First-principles data

Q: What does DD-r2SCANH with spin-orbit coupling give for CuZnScO3 (R3m)?
A: The computed energy gap is 3.52 eV.

Task: estimate the HSE06 result for Y3NbO7 (I213).
Answer: computed energy gap 4.77 eV

Q: What does r²SCAN give for cubic Mn$_{3}$Fe$_{4}$Co$_{9}$ (Pm$\bar{3}$m, #221)?
A: The computed energy gap is 0.00 eV.

Q: What does HSE06 give for orthorhombic Ba$_{4}$SrH$_{4}$(CN$_{2}$)$_{3}$ (Pba2, #32)?
A: The computed energy gap is 3.50 eV.

Task: estimate the r2SCAN0 result for monoclinic MnAl$_{7}$Nb$_{7}$WO$_{32}$ (Pm, #6).
Answer: computed energy gap 3.51 eV

Task: estimate the HSE06+D3 result for orthorhombic HgZnBiI (Pmma, #51).
Answer: computed energy gap 0.57 eV

Q: What does r²SCAN give for rhombohedral MgNi$_{21}$In$_{6}$N$_{7}$ (R$\bar{3}$, #148)?
A: The computed energy gap is 0.00 eV.

Q: What does HSEsol give for monoclinic CuP$_{15}$ (P2$_{1}$/c, #14)?
A: The computed energy gap is 1.77 eV.

Q: What does r²SCAN give for monoclinic lanthanum oxide (La$_{2}$O$_{3}$) (P2$_{1}$/m, #11)?
A: The computed energy gap is 3.98 eV.
As measured, La2O3 (P-3m1) has a band gap of 6.0 eV (approximate).

Task: estimate the HSE06 result for KNb3Mo2O14 (R-3m).
Answer: computed energy gap 3.78 eV

Task: estimate the HSE06 result for rhombohedral SrHf(BO$_{3}$)$_{2}$ (R$\bar{3}$, #148).
Answer: computed energy gap 7.04 eV

Q: What does HSE06 give for orthorhombic KLiBa$_{2}$Th$_{4}$CO$_{3}$F$_{12}$ (Cmmm, #65)?
A: The computed energy gap is 4.16 eV.